First-principles data

crystal, space group, case, theory, result, experimental value
Pt4BeGe2Si, P21, (20-1) surface, GGA-PBEsol, surface energy 1.4 J/m2, -
Pb3ZrO8, P2/c, -, HSE, computed band gap 1.7 eV, -
Ta4Rh3, P6/mmm, (10-11) slab, r²SCAN, surface energy 2.6 J/m2, -
ottemannite Sn2S3, -, (103) slab, r2SCAN+rVV10, surface energy 0.3 J/m2, -
LaPrNi8Ru2, Pmmm, -, r²SCAN, bulk modulus 144 GPa, -
Cd(OH)Cl, P-3m1, -, HSE, computed least direct gap 3.46 eV, -
Ag5MgBeAl5Te12, P1, -, HSEsol, density 5.29 g/cm³; energy above competing phases 12 meV/atom, -
As2O5, P212121, -, r2SCAN+rVV10, formation energy -1.3 eV/atom, formation enthalpy -217.9 kcal/mol (291 K)